Calculated properties

formula & symmetry & system & method & remark & result \\
\hline
LiTiPtGa & F-43m, #216 & - & MACE-MPA-0 (machine-learned potential) & - & cell volume per atom 14.5 Å³ per atom \\
MgGa$_{2}$Te$_{4}$ & Ama2, #40 & - & r2SCAN meta-GGA & - & calculated direct band gap 0.562 eV \\
ordered Ba$_{0.5}$Ca$_{0.5}$Cu$_{4}$As$_{2}$ & C2/m, #12 & in the BaCaCu$_{8}$P$_{4}$ lattice & r2SCAN meta-GGA & - & density of states within about 0.4 eV of the Fermi energy 0.335 states/eV per atom \\
Fe$_{7}$InN$_{2}$ & Fm-3m, #225 & - & PBEsol+DMFT & - & largest paramagnetic-state d-shell local moment at long times 2.691 Bohr magnetons; max. instantaneous d moment 2.871 Bohr magnetons \\
ordered GeSe$_{0.5}$Te$_{0.5}$ & Pmn2$_{1}$, #31 & - & DFT (PBEsol) & doubtful: it includes the strain energy of another functional's geometry & enthalpy of formation -0.12 eV/atom \\
Y$_{4}$Pd$_{3}$Pt & P4/mmm, #123 & - & r2SCAN meta-GGA & - & density of states within about 0.2 eV of the Fermi energy 0.554 states/eV per atom \\
CuScSe$_{2}$ & P3m1, #156 & - & HSEsol & - & electron effective mass m* 0.68 m_e \\
C6H8N2 & P21/c & at 3 GPa & GW (G0W0@r2SCAN) & - & calculated direct band gap 5.046 eV \\